First-principles data

When Ti16N21 (C2/m) is calculated with r²SCAN, the mass density is 4.51 g/cc, the formation energy with respect to competing phases is 70 meV per atom, the cohesive energy Ec is 6.40 eV per atom and the D(EF) is 0.12 per eV per atom. We ran revTPSS on Ti4GaGe (P-6) and found that its mass density is 5.74 g/cc and its D(EF) is 0.79 per eV per atom. We ran r²SCAN on Ti6Nb21C26 (Fm-3m) and found that its mass density is 7.10 g/cc, its formation energy with respect to competing phases is 12 meV per atom, its cohesive energy Ec is 7.55 eV per atom and its D(EF) is 0.28 per eV per atom. When CdHPO3 (R-3) is calculated with r²SCAN, the mass density is 4.29 g/cc, the formation energy with respect to competing phases is -1 meV per atom and the cohesive energy Ec is 4.23 eV per atom. We ran r²SCAN on Rb2CaMgF6 (P4/mbm) and found that its mass density is 3.77 g/cc, its formation energy with respect to competing phases is 30 meV per atom and its cohesive energy Ec is 4.67 eV per atom. We ran r2SCAN+rVV10 on K2TaNbTe4 (P-6m2) and found that its mass density is 6.47 g/cc, its formation energy with respect to competing phases is 70 meV per atom and its cohesive energy Ec is 4.10 eV per atom. When BeCdSn2As4 (I-42m) is calculated with r2SCAN+rVV10, the mass density is 5.53 g/cc, the formation energy with respect to competing phases is 10 meV per atom and the cohesive energy Ec is 3.26 eV per atom. When (AsF5)15(COF4) (Pm) is calculated with rev-vdW-DF2, the mass density is 3.01 g/cc and the formation energy with respect to competing phases is 21 meV per atom.